DFT results

1. Cd₄Rh₃Pd₅Ba₄ (Cm): r2SCAN+D3(BJ) (remark: doubtful: it includes the strain energy of another functional's geometry) enthalpy of formation -0.35 eV per atom
2. Mo₂Ta₂C₃ (C2/m): hybrid DFT (HSE06) (remark: doubtful: it includes the strain energy of another functional's geometry) enthalpy of formation -0.46 eV per atom
3. ThPd2Ge2 (I4/mmm): DFT (r2SCAN) enthalpy of formation -0.85 eV per atom
4. GaCaI₃ (C2/m): DFT (LDA) (remark: doubtful: it includes the strain energy of another functional's geometry) enthalpy of formation -1.37 eV per atom
5. Co₄WTa (P-3m1): AM05 (remark: doubtful: it includes the strain energy of another functional's geometry) enthalpy of formation -0.18 eV per atom
6. Al₂GaPdRh₂Hf₃ (Amm2): DFT-PBEsol enthalpy of formation -0.83 eV per atom
7. GaZn₄Au (P4/mmm): DFT-PBEsol enthalpy of formation -0.08 eV per atom
8. Cu₅CoY₆ (Immm): hybrid DFT (HSE06) (remark: doubtful: it includes the strain energy of another functional's geometry) enthalpy of formation -0.18 eV per atom
9. PdSrP (I4₁md): DFT (r2SCAN) enthalpy of formation -1.11 eV per atom
10. PdAsS (P2₁3): MACE-MPA-0 (machine-learned potential) enthalpy of formation -0.36 eV per atom
11. Cs2NaMnH6 (P-3m1): DFT (r2SCAN) enthalpy of formation -0.23 eV per atom
12. MnCr₂Ta₃ (Cmmm): mBEEF (remark: doubtful: it includes the strain energy of another functional's geometry) enthalpy of formation 0.00 eV per atom
13. BiLaBa (I4/mmm): MACE-MPA-0 (machine-learned potential) enthalpy of formation -0.78 eV per atom
14. Hf₂Te₃ (P2₁/m): DFT-PBEsol enthalpy of formation -0.79 eV per atom
15. La₄BBrCl₄ (C2/m): DFT (r2SCAN) enthalpy of formation -1.94 eV per atom
16. ordered Mg₀.₂Zn₀.₈S₀.₈Te₀.₂ (R3m): hybrid DFT (HSE06) enthalpy of formation -0.97 eV per atom
17. Zr2V3IrGa2 (Imm2): DFT-PBEsol enthalpy of formation -0.20 eV per atom
18. AlAu₃Ag₄Cu (Cm): SG4 (remark: doubtful: it includes the strain energy of another functional's geometry) enthalpy of formation -0.10 eV per atom
19. ordered Zr₂N₂Te₀.₇₅Se₀.₂₅ (Imm2): PET-OMAD-S (machine-learned potential) enthalpy of formation -1.62 eV per atom
20. InPd4Bi2Sb (Imm2): DFT (r2SCAN) enthalpy of formation -0.39 eV per atom
21. CuPt₄NiCo₄ (Cm): DFT (r2SCAN) enthalpy of formation -0.04 eV per atom
22. ordered CsLaS₀.₅Se₁.₅ (P3m1): r2SCAN+D3(BJ)-ATM enthalpy of formation -2.14 eV per atom
23. NiHf₂GeSi (C2/m): r2SCAN+rVV10 (remark: doubtful: it includes the strain energy of another functional's geometry) enthalpy of formation -0.85 eV per atom
24. Zr7TaC4N4 (Pm): optB86b-vdW (remark: doubtful: it includes the strain energy of another functional's geometry) enthalpy of formation -1.32 eV per atom
25. Ga2Te3 (Cc): DFT-PBEsol enthalpy of formation -0.28 eV per atom; vs measured: Ga2Te3 (α, F-43m): formation enthalpy -239 kJ/mol, or -0.495 eV/atom
26. NiCoTaSi₃ (R3m): SOGGA (remark: doubtful: it includes the strain energy of another functional's geometry) enthalpy of formation -0.54 eV per atom
27. InLaCa₂Se₃S (Pm): DFT-PBEsol enthalpy of formation -1.65 eV per atom
28. ordered In₀.₂Ga₀.₆Al₀.₂P (Cm): DFT (r2SCAN) enthalpy of formation -0.53 eV per atom
29. Hf6ZrTi2 (P6/mmm): hybrid DFT (HSE06) (remark: doubtful: it includes the strain energy of another functional's geometry) enthalpy of formation 0.08 eV per atom
30. Ni₃PdCo (R3m): MACE-MPA-0 (machine-learned potential) enthalpy of formation 0.06 eV per atom
31. ordered RbAl₀.₂₅In₀.₇₅BiH (P3m1): hybrid DFT (HSE06) enthalpy of formation -0.29 eV per atom
32. ScHf3Te8 (C2/m): DFT (LDA) (remark: doubtful: it includes the strain energy of another functional's geometry) enthalpy of formation -0.79 eV per atom